r2SCAN meta-GGA gives AgLa2S4 (P2_1/c, no. 14) an energy of formation of -1.8 eV per atom. r2SCAN meta-GGA predicts that InSr4Ge (C2/c, no. 15) has an energy of formation of -0.5 eV per atom. r2SCAN meta-GGA gives Rh4Ce3Si4 (Immm, no. 71) an energy of formation of -1.1 eV per atom. r2SCAN+rVV10 gives GaInLa2Se5 (Cmc2_1, no. 36) an energy of formation of -1.5 eV per atom.